First-principles data

At the DFT (r2SCAN) level, monoclinic Cs4PbSn3 [Cc, No. 9] shows a density of 4.56 g/cm³ and a cohesive energy of 2.32 eV/atom.

At the DFT (r2SCAN) level, orthorhombic Na3Li2Mn6P6 [Cmm2, No. 35] shows a magnetic moment of 0.0 μB/atom.

At the r²SCAN+rVV10 level, triclinic nitrogen tetroxide [P-1, No. 2] shows a magnetic moment of 0.0 μB/atom.

At the hybrid DFT (HSE06) level, K3CuC4 [P42/mcm] shows a calculated band gap of 3.7 eV.

According to DFT (PBE), orthorhombic ScPtAs [Pnma, No. 62] (no spin) has a calculated band gap of 0.0 eV.

According to DFT (r2SCAN), cubic ScTiAl4 [F-43m, No. 216] has a density of 3.28 g/cm³, an energy above competing phases of 52 meV/atom, a cohesive energy of 4.30 eV/atom and a states at Fermi level of 0.42 per eV per atom.

At the DFT (r2SCAN) level, YAlH3F9 [R3] shows a density of 2.89 g/cm³, an energy above competing phases of 61 meV/atom and a cohesive energy of 4.65 eV/atom.

At the r²SCAN+rVV10 level, Au5S2Br [Imma] shows a magnetic moment of 0.0 μB/atom.

At the DFT (r2SCAN) level, monoclinic K2CuPd2O4 [Cm, No. 8] shows a volume of 14 Å³/atom.

At the r²SCAN+rVV10 level, 1T-tin(IV) sulfide shows a bulk modulus of 36 GPa. As measured, it has a bulk modulus of 29 GPa (berndtite, single crystal, linear P-V fit to 5 GPa, static compression).

According to r²SCAN+U, Na5Co7F24 [P-1] has a magnetic moment of 0.2 μB/atom.

At the DFT (PBE) level, trigonal BaCoO2 [P3121, No. 152] shows a density of 5.69 g/cm³, an energy above competing phases of 104 meV/atom and a cohesive energy of 4.97 eV/atom.

According to hybrid DFT (HSE06), orthorhombic calcium metatantalate [Pmc21, No. 26] has a calculated least direct gap of 4.57 eV.

At the DFT (PBE) level, orthorhombic Na3H(OH)2 [Ama2, No. 40] shows a shear modulus of 8.8 GPa and a Young's modulus of 22 GPa.

At the r²SCAN+U level, tetragonal Yb2ZrS4 [I4/mmm, No. 139] shows an energy of the trivalent state above the divalent one of 0.45 eV per ion and a shrinkage in volume from the divalent to the trivalent state of 8.7 %.

According to hybrid DFT (HSE06), rhombohedral KBi2FeO6 [R3, No. 146] has a formation energy of -1.2 eV/atom.